Calculated properties

Crystal  Space group  System  Method  Remark  Result
monoclinic C2H8AuBrN4S2  C2/c, no. 15  -  r2SCAN+rVV10  -  field gradient Vzz (Au) -56.1 ×10²¹ V/m²; field gradient's asymmetry (Au) 0.54; quadrupole coupling size (Au) 742 MHz; highest NQR line (Au) 389 MHz; field gradient Vzz (C) 3.17 ×10²¹ V/m²; field gradient's asymmetry (C) 0.12
tetragonal TaPt4Be3  P4/mmm, no. 123  -  r2SCAN meta-GGA  -  field gradient Vzz (Ta) 1.94 ×10²¹ V/m²; quadrupole coupling size (Ta) 149 MHz; highest NQR line (Ta) 31.9 MHz
amorphous HfSiO4  -  interstitial Au  HSE06 hybrid DFT  this method failed its lab check; a learned potential made the glass  standard deviation over sites of the transition level above valence band (+2/+1) 0.19 eV; standard deviation over sites of the transition level above valence band (+1/0) 0.20 eV; standard deviation over sites of the transition level above valence band (0/-1) 0.19 eV; standard deviation over sites of the transition level above valence band (+1/-1) 0.13 eV
Ti2Pd3Al  P2/m  -  r2SCAN meta-GGA  -  states at the Fermi level per eV per atom of its element (Ti 3d) 0.86; states at the Fermi level per eV per atom of its element (Pd 4d) 0.21; states at the Fermi level per eV per atom of its element (Al 3p) 0.25
ScInSe2  R-3m  -  HSE06 + spin-orbit coupling  -  undoped carriers of each sign (300 K) 2.4e+15 per cm³
monoclinic TlV5Se8  Cm, no. 8  -  r2SCAN meta-GGA  -  mean field temperature 664 K; Curie Weiss temperature 585 K
Co2AlSi2(11-20) on a SiO2(001) [P4_12_12] substrate  -  -  r2SCAN+rVV10  -  interface dipole -1.75 eV
monolayer Bi2Se3 on a 1T-TaS2 electrode  -  -  r2SCAN+rVV10 with HSE06 band edges  this method failed a lab check: a barrier's change between two contacts, against spectra  electron barrier -0.335 eV
β-YF3-type YF3(010)/Cd(0001) interface  -  -  r2SCAN+rVV10  -  spacing 2.83 Å
Ag2RhV2Se6  P-1  -  r2SCAN shifted to the HSE06 gap  -  refractive index at 589 nm (nearly perpendicular to the ab plane) 3.29; refractive index at 589 nm (at 20° from b) 3.83; refractive index at 589 nm (at 47° from a) 4.23
rhombohedral TlPrTe2  R-3m, no. 166  holes in the valence band  HSE06 hybrid DFT  -  highest power factor over relaxation time (with a coefficient of at least 100 microvolt per K, 900 K) 9.7 ×10¹⁰ W/(m K² s)
ZnAs(001) grown on Ca3V2O8(100)  -  -  r2SCAN+rVV10 with HSE06 band edges  -  valence offset (film less substrate) 4.16 eV; conduction offset (film less substrate) 0.07 eV
orthorhombic LaNi4Pd  Cmmm, no. 65  -  r2SCAN + spin-orbit coupling  -  magnetic anisotropy constant 0.026 MJ/m³; magnetic anisotropy energy 0.0037 meV per magnetic atom
monoclinic MnZr2TaO8  C2/m, no. 12  -  r2SCAN+U shifted to the HSE06 gap  -  onset of direct absorption at 10 per μm 5.10 eV
tetragonal BaBiTe2F  P4/nmm, no. 129  -  r2SCAN+rVV10 shifted to the HSE06 gap  -  direct absorption at 589 nm 65 per μm
orthorhombic La2IrB10  Pbam, no. 55  -  r2SCAN meta-GGA  -  field gradient Vzz (Ir) -5.65 ×10²¹ V/m²; field gradient's asymmetry (Ir) 0.54
orthorhombic La3NbN4  Pmn2_1, no. 31  -  r2SCAN meta-GGA  -  net magnetic moment 0.00 μB per atom
Mn2Pt9Sb  P4/mmm  -  r2SCAN + spin-orbit coupling  -  magnetic anisotropy constant -0.63 MJ/m³; magnetic anisotropy energy -0.37 meV per magnetic atom
tetragonal SiO2  I-42d, no. 122  600 K  r2SCAN meta-GGA  -  lattice thermal conductivity (a) 8.5 W/(m K); lattice thermal conductivity (b) 8.5 W/(m K); lattice thermal conductivity (c) 7.0 W/(m K)
orthorhombic BaAu2AsSe4  I222, no. 23  gold-197 Mössbauer spectra  r2SCAN+rVV10  -  quadrupole splitting (Au) -4.03 mm/s; field gradient Vzz (Au) -38.0 ×10²¹ V/m²; field gradient's asymmetry (Au) 0.08
orthorhombic TiNb6V  Cmmm, no. 65  -  r2SCAN meta-GGA  -  Curie Weiss temperature 229 K
orthorhombic Cr2IrAl2B2  Cmmm, no. 65  -  r2SCAN meta-GGA  -  field gradient Vzz (Ir) 1.84 ×10²¹ V/m²; field gradient's asymmetry (Ir) 0.67
HfS2/BiTeCl heterobilayer  -  -  r2SCAN+rVV10 with HSE06 band edges  -  electron barrier from the lower sheet into the upper 0.963 eV
MnIn2OsO8  Cmmm  189Os Mössbauer spectrum  r2SCAN meta-GGA  -  quadrupole coupling (Os) 16.20 mm/s; field gradient Vzz (Os) 22.8 ×10²¹ V/m²; field gradient's asymmetry (Os) 0.69
SrRhIrAs2  I-4m2  -  r2SCAN meta-GGA  -  field gradient Vzz (Ir) 2.67 ×10²¹ V/m²; field gradient's asymmetry (Ir) 0.00; quadrupole coupling size (Ir) 52.7 MHz; highest NQR line (Ir) 26.4 MHz
monoclinic Fe2Pd2Pt5  C2/m, no. 12  -  r2SCAN + spin-orbit coupling  -  magnetic anisotropy constant 0.57 MJ/m³; magnetic anisotropy energy 0.24 meV per magnetic atom; magnetic anisotropy field 1.8 T; magnetic hardness parameter 1.06; bound on the energy product 126 kJ/m³
rhombohedral Ca4NiO6  R-3c, no. 167  interstitial Ni (Ni_i)  r2SCAN with HSE06 band edges  further charges may be stable  classical barrier to nonradiative capture (hole capture at charge +1) 0.38 eV
PbFI/WTe2 heterobilayer  -  -  HSE06 with a spin-orbit shift  -  theoretical lower sheet's gap 1.139 eV; theoretical upper sheet's gap 2.692 eV
rhombohedral Tl6TeO12  R-3, no. 148  -  HSE06 + spin-orbit coupling  The holes are so heavy that they may hop rather than move in bands, which the calculation assumes  undoped Seebeck coefficient (a, 600 K) -604 μV/K; undoped Seebeck coefficient (a, 900 K) -391 μV/K; undoped Seebeck coefficient (c, 600 K) -598 μV/K; undoped Seebeck coefficient (c, 900 K) -387 μV/K
tetragonal Rb3Mn2Br7  I4/mmm, no. 139  -  r2SCAN + spin-orbit coupling  -  orbital moments (spins along c, Mn) 0.013 μB; orbital moments (spins along [1 −1 0], Mn) 0.014 μB
monoclinic Fe2Sb3As  Pm, no. 6  -  r2SCAN meta-GGA  -  Curie Weiss temperature 39 K
Tl3U3VS8  R-3m  -  HSE06 hybrid DFT  -  theoretical band gap 0.56 eV